According to DFT (PBEsol), Ti$_{3}$Mo$_{4}$ intermetallic (space group I4/mmm, No. 139) (pressurized to 2.5 GPa) has a density of states within about 0.2 eV of the Fermi level of 1.059 states/eV per atom.
According to DFT (r2SCAN), ScInCS (space group P2/m, No. 10) (uniaxially strained by +1% along [001]) has a density of states within about 0.2 eV of the Fermi level of 0.119 states/eV per atom, an energy relative to the unstrained cell of 0.899 meV/atom and a uniaxial stress, positive in tension of 1.729 GPa.
According to optB86b-vdW, FePd$_{6}$Ni intermetallic (space group P4/mmm, No. 123) has a density of states within about 0.2 eV of the Fermi level of 1.282 states/eV per atom, a spin polarisation near the Fermi level of -46.14 % and a largest spin moment on one atom of 3.188 μB.
According to mBEEF, V2Au (space group C2/m) (-0.5% biaxial strain in the (100) plane) has a density of states within about 0.2 eV of the Fermi level of 0.998 states/eV per atom.
According to MS1, HfMn$_{2}$As$_{2}$ (hafnium manganese arsenide) (space group I4/mmm, No. 139) (-0.5% (110) biaxial strain) has a density of states within about 0.2 eV of the Fermi level of 0.694 states/eV per atom.
At the v2-sregTM level, MgAgPt$_{3}$Si (magnesium silver platinum silicide) (space group R3m, No. 160) shows a density of states within about 0.2 eV of the Fermi level of 0.296 states/eV per atom.
According to optB88-vdW, MgSnBi2 (space group P4/mmm) has a density of states within about 0.2 eV of the Fermi level of 0.525 states/eV per atom and a mean Fermi velocity of 8.682 10⁵ m/s.
According to GAM, Ni7Pb (space group Fm-3m) has a density of states within about 0.2 eV of the Fermi level of 1.455 states/eV per atom, a spin polarisation near the Fermi level of -71.74 % and a largest spin moment on one atom of 0.739 μB.
According to r2SCAN+SOC, delafossite PdCoO$_{2}$ (uniaxially strained by +2% along [0001], zero transverse strain) has a density of states within about 0.2 eV of the Fermi level of 0.139 states/eV per atom.
According to DFT (PBEsol), NbIrAgAl intermetallic (space group P4$_{2}$/mmc, No. 131) (using the NbIrCuAl cell parameters) has a density of states within about 0.2 eV of the Fermi level of 0.530 states/eV per atom.
At the HISS level, Mo$_{3}$Co$_{4}$Sn$_{2}$ intermetallic (space group P-3m1, No. 164) (+3.38% shear deformation between [1-100] and [0001]) shows a density of states within about 0.2 eV of the Fermi level of 0.332 states/eV per atom, a spin polarisation near the Fermi level of 21.03 % and a largest spin moment on one atom of 1.831 μB.
At the hybrid DFT (HSE06) level, MgIrSn2 (space group Cmcm) (+3% uniaxial strain along [001]) shows a density of states within about 0.2 eV of the Fermi level of 0.210 states/eV per atom.
At the r2SCAN-L level, Hf$_{6}$RhPb$_{2}$ intermetallic (space group P-62m, No. 189) (uniaxially strained by +1% along [0001]) shows a density of states within about 0.2 eV of the Fermi level of 0.788 states/eV per atom.
At the SCAN level, Bi$_{2}$AsS (space group R-3m, No. 166) shows a density of states within about 0.2 eV of the Fermi level of 0.501 states/eV per atom and a mean Fermi velocity of 8.770 10⁵ m/s.
At the DFT (r2SCAN) level, Au$_{2}$CoSn intermetallic (space group P4/mmm, No. 123) (remark: doubtful: it relaxed to a cell whose proportions differ from the given one's by over 8%) shows a density of states within about 0.2 eV of the Fermi level of 0.553 states/eV per atom, a mean Fermi velocity of 5.372 10⁵ m/s, a spin polarisation near the Fermi level of -54.44 % and a largest spin moment on one atom of 2.118 μB.
At the MS-B86bl level, Ti4AsSb2Bi (space group P2/m) shows a density of states within about 0.2 eV of the Fermi level of 0.644 states/eV per atom.
According to DFT (r2SCAN), Co$_{2}$Ag$_{2}$Cu$_{3}$ intermetallic (space group R3m, No. 160) (pressurized to 3 GPa) has a density of states within about 0.2 eV of the Fermi level of 0.439 states/eV per atom, a spin polarisation near the Fermi level of -38.27 % and a largest spin moment on one atom of 1.973 μB.
At the LAK level, TiAgAl$_{3}$ intermetallic (space group P3m1, No. 156) shows a density of states within about 0.2 eV of the Fermi level of 0.562 states/eV per atom.
At the DFT (r2SCAN) level, Ta3Co5 (space group Cmmm) (at 8 GPa) shows a density of states within about 0.2 eV of the Fermi level of 0.831 states/eV per atom.
At the DFT (LDA) level, Cd$_{3}$HgS$_{4}$ (cadmium mercury sulfide) (space group R-3m, No. 166) shows a density of states within about 0.2 eV of the Fermi level of 0.323 states/eV per atom.
At the DFT (r2SCAN) level, Ta$_{4}$Ni$_{3}$ intermetallic (space group P6/mmm, No. 191) shows a density of states within about 0.2 eV of the Fermi level of 0.840 states/eV per atom, a shear modulus (Hill average) of 127.8 GPa, a Young's modulus (Hill average) of 322.6 GPa, an elastic constant C11 of 423.9 GPa, an elastic constant C12 of 127.4 GPa and an elastic constant C13 of 121.9 GPa.
At the SCAN level, YRuIr intermetallic (space group Imma, No. 74) shows a density of states within about 0.2 eV of the Fermi level of 0.915 states/eV per atom.
According to OFR2, Nb$_{3}$Au$_{2}$ intermetallic (space group I4/mmm, No. 139) (uniaxially strained by +1.5% along [001]) has a density of states within about 0.2 eV of the Fermi level of 0.697 states/eV per atom, an energy relative to the unstrained cell of 2.249 meV/atom and a uniaxial stress, positive in tension of 2.745 GPa.
At the DFT (PBEsol) level, FeCo$_{7}$ intermetallic (space group Fm-3m, No. 225) (+2% (001) biaxial strain, out-of-plane dimension fixed) shows a density of states within about 0.2 eV of the Fermi level of 1.083 states/eV per atom, a spin polarisation near the Fermi level of -71.51 %, a largest spin moment on one atom of 2.533 μB, a magnetocrystalline anisotropy (positive for an easy axis) of 0.004 meV/atom, a magnetocrystalline anisotropy per volume (positive for an easy axis) of 0.060 MJ/m³ and an orbital moment of the most magnetic element of 0.054 μB.
According to WC, CsCl-type IrAl (uniaxially strained by +1.5% along [001]) (remark: doubtful: the average over energy may be far from the value at the Fermi level itself, and can even change the other way) has a density of states within about 0.2 eV of the Fermi level of 0.334 states/eV per atom.
According to DFT (r2SCAN), TiFe4Ir (space group F-43m) (remark: doubtful) has a density of states within about 0.2 eV of the Fermi level of 0.853 states/eV per atom, a spin polarisation near the Fermi level of -58.70 %, a shear modulus (Hill average) of 89.42 GPa, a Young's modulus (Hill average) of 231.8 GPa, an elastic constant C11 of 285.6 GPa and an elastic constant C12 of 141.4 GPa.
According to rMGGAC, MoMnGaC (molybdenum manganese gallium carbide) (space group P-3m1, No. 164) has a density of states within about 0.2 eV of the Fermi level of 0.417 states/eV per atom, a spin polarisation near the Fermi level of -0.36 % and a largest spin moment on one atom of 2.873 μB.
According to DFT (PBEsol), CoLa$_{2}$C$_{2}$ (cobalt lanthanum carbide) (space group I4/mmm, No. 139) has a density of states within about 0.2 eV of the Fermi level of 0.790 states/eV per atom, a spin polarisation near the Fermi level of 11.38 % and a largest spin moment on one atom of 0.310 μB.
According to rev-vdW-DF2+U, Lu4SnSiS2 (space group I-4m2) has a density of states within about 0.2 eV of the Fermi level of 0.228 states/eV per atom.
According to PBEsol+SOC, UIrGa$_{5}$ intermetallic (space group P4/mmm, No. 123) (uniaxially strained by +1% along [100]) has a density of states within about 0.2 eV of the Fermi level of 0.667 states/eV per atom.
At the DFT (PBEsol) level, La$_{3}$Ru$_{2}$Ge$_{3}$ (lanthanum ruthenium germanide) (space group C2/m, No. 12) (+2% (010) biaxial strain, out-of-plane dimension fixed) shows a density of states within about 0.2 eV of the Fermi level of 0.571 states/eV per atom, an energy relative to the unstrained cell of 8.823 meV/atom and a mean in-plane stress, positive in tension of 3.007 GPa.
According to DFT (r2SCAN), Ca$_{2}$Ti$_{2}$As$_{2}$OCl$_{2}$ (space group I4/mmm, No. 139) (-1.5% (001) biaxial strain) has a density of states within about 0.2 eV of the Fermi level of 0.246 states/eV per atom, a spin polarisation near the Fermi level of 39.20 % and a largest spin moment on one atom of 0.542 μB.